Calculated properties

compound; space group; system; method; theoretical band gap Eg [eV]; observed
MgZnSe2; P3m1; -; PW91; 1.65; -
La2S3; P-3m1; -; PBE0@PBE; 3.91; La2S3 (phase not stated): band gap 2.91 eV
δ-Ni2Al3; P-3m1; -; r²SCAN; 0.00; -
vacancy-ordered double perovskite PbCs2Cl6; -; -; HSE06@PBE; 2.57; -
Rh6TiTa; Fm-3m, cubic; -; AM05; 0.00; -
C15 ZrMo2; Fd-3m; at 10 GPa; DFT-LDA; 0.00; ZrMo2 (Laves, Fd-3m) at ambient pressure: band gap 0 eV (a metal, no gap)
zinc-blende AlAs; F-43m; on the lattice of GaAs; HSE06@PBE; 2.10; unstrained AlAs (zincblende, F-43m): band gap 2.15 eV (298 K)
zinc-blende BeS; F-43m; -0.5% uniaxial strain along [110]; HSE06@PBE; 4.00; unstrained BeS (F-43m): band gap 5.5 eV
MoCoAgCu; F-43m; -; r²SCAN; 0.00; -
antifluorite Na2S; -; -; GW (G₀W₀@PBEsol); 4.21; -
B4SbP3; P-43m, cubic; -; DFT-LDA; 0.95; -
cubic BN; -; +2% biaxial strain in the (001) plane, other dimensions held; GW (G₀W₀@PBE); 5.64; unstrained BN (cubic, F-43m): band gap 6.2 eV (indirect)